DFT results

| Compound | Symmetry | Functional | Remark | Result |
|---|---|---|---|---|
| tetragonal intermetallic V6CrGa | I4/mmm, No. 139 | DFT (r2SCAN) | the magnetic order is undecided | highest magnetic moment on any atom 0.22 Bohr magnetons; magnetization 0.00 T; absolute spin polarisation at the Fermi level 0.00 %; magnetic energy difference ΔE = E_other − E_FM (lowest-energy other order) -1 meV per magnetic atom |
| orthorhombic intermetallic Zr2CoNi | Amm2, No. 38 | DFT (r2SCAN) | - | highest magnetic moment on any atom 0.91 Bohr magnetons; magnetization 0.00 T; absolute spin polarisation at the Fermi level 0.00 %; magnetic energy difference ΔE = E_other − E_FM (lowest-energy other order) -10 meV per magnetic atom |
| cubic Sc6Co16Si7 (scandium cobalt silicide) | Fm-3m, No. 225 | DFT (r2SCAN) | - | highest magnetic moment on any atom 1.23 Bohr magnetons; magnetization 0.00 T; absolute spin polarisation at the Fermi level 0.00 %; magnetic energy difference ΔE = E_other − E_FM (lowest-energy other order) -17 meV per magnetic atom |
| orthorhombic chromium(II) orthosilicate (Cr2SiO4) | Fddd, No. 70 | DFT (r2SCAN) | - | highest magnetic moment on any atom 2.88 Bohr magnetons; magnetization 0.00 T; magnetic energy difference ΔE = E_other − E_FM (lowest-energy other order) -220 meV per magnetic atom |
| monoclinic MnGe2Se4 | P21/m, No. 11 | r²SCAN+rVV10 | - | highest magnetic moment on any atom 4.33 Bohr magnetons; magnetization 0.00 T; magnetic energy difference ΔE = E_other − E_FM (lowest-energy other order) -20 meV per magnetic atom |
| orthorhombic intermetallic Cr3Ir5 | Amm2, No. 38 | DFT (r2SCAN) | - | highest magnetic moment on any atom 2.55 Bohr magnetons; magnetization 0.12 T; absolute spin polarisation at the Fermi level 2 % |
| L12 TiCo3 | Pm-3m, No. 221 | DFT (PBEsol) | the magnetic order is undecided | highest magnetic moment on any atom 0.25 Bohr magnetons; magnetization 0.17 T; absolute spin polarisation at the Fermi level 33 %; magnetic energy difference ΔE = E_other − E_FM (lowest-energy other order) 1 meV per magnetic atom |
| monoclinic W2O2(PO4)(P2O7) | P21/c, No. 14 | r²SCAN+U | - | highest magnetic moment on any atom 0.33 Bohr magnetons; magnetization 0.00 T; magnetic energy difference ΔE = E_other − E_FM (lowest-energy other order) -8 meV per magnetic atom |
| triclinic ReSi7O16 | P1, No. 1 | DFT (r2SCAN) | the magnetic order is undecided | highest magnetic moment on any atom 0.40 Bohr magnetons; magnetization 0.03 T; magnetic energy difference ΔE = E_other − E_FM (lowest-energy other order) 0.0 meV per magnetic atom |
| MgAlCrO4 spinel | Imma, No. 74 | DFT (r2SCAN) | - | highest magnetic moment on any atom 2.41 Bohr magnetons; magnetization 0.00 T; magnetic energy difference ΔE = E_other − E_FM (lowest-energy other order) -23 meV per magnetic atom |
| orthorhombic intermetallic Fe7Ni5 | Cmmm, No. 65 | DFT (r2SCAN) | - | highest magnetic moment on any atom 2.96 Bohr magnetons; magnetization 2.01 T; absolute spin polarisation at the Fermi level 59 %; magnetic energy difference ΔE = E_other − E_FM (lowest-energy other order) 59 meV per magnetic atom |
| TaCo2B2 | C2/m | DFT (r2SCAN) | - | highest magnetic moment on any atom 1.50 Bohr magnetons; magnetization 0.00 T; absolute spin polarisation at the Fermi level 0.00 %; magnetic energy difference ΔE = E_other − E_FM (lowest-energy other order) -36 meV per magnetic atom |
| triclinic Y36TaW5O72 (yttrium tantalum tungsten oxide) | P-1, No. 2 | DFT (r2SCAN) | the magnetic order is undecided | highest magnetic moment on any atom 0.04 Bohr magnetons; magnetization 0.01 T; absolute spin polarisation at the Fermi level 65 % |
| trigonal ZnRu2O6 (zinc ruthenium oxide) | P321, No. 150 | DFT (r2SCAN) | - | highest magnetic moment on any atom 1.15 Bohr magnetons; magnetization 0.00 T; absolute spin polarisation at the Fermi level 4 %; magnetic energy difference ΔE = E_other − E_FM (lowest-energy other order) -165 meV per magnetic atom |
| hexagonal intermetallic WCo7 | P-6m2, No. 187 | DFT (r2SCAN) | - | highest magnetic moment on any atom 2.03 Bohr magnetons; magnetization 1.15 T; absolute spin polarisation at the Fermi level 50 %; magnetic energy difference ΔE = E_other − E_FM (lowest-energy other order) 64 meV per magnetic atom |
| Mn6Zn2CN | P4/mmm | DFT (r2SCAN) | the magnetic order is undecided | highest magnetic moment on any atom 3.27 Bohr magnetons; magnetization 0.54 T; absolute spin polarisation at the Fermi level 15 %; magnetic energy difference ΔE = E_other − E_FM (lowest-energy other order) -18 meV per magnetic atom |